Computed values

- BaW4N5 in #123: r²SCAN+rVV10 magnetization M 0.00 μB per atom
- Ti5Fe2Ru8Sn2Si3 in #139: r²SCAN+rVV10 magnetization M 0.00 μB per atom
- FeNi6Si in #225: r2SCAN magnetization M 0.76 μB per atom
- LiCu2B3S6 in #122: r²SCAN+rVV10 magnetization M 0.00 μB per atom
- SiB2CP2 in Cmc21: HSE06+D3 magnetization M 0.00 μB per atom
- V2WSi in #131: r2SCAN magnetization M 0.00 μB per atom
- Co2GeSi in #4: r2SCAN magnetization M 0.00 μB per atom
- (NH4)8(BrO4)(IO4)7 in #5: HSE06+D3 magnetization M 0.00 μB per atom